DFT results

crystal; symmetry; functional; remark; result
hexagonal KLuO2; P6_3/mmc; r²SCAN; -; average electron effective mass 0.42 m_e
rhombohedral perovskite BiAlO3; -; LDA; doubtful: it includes the strain energy of another functional's geometry; formation enthalpy -2.50 eV per atom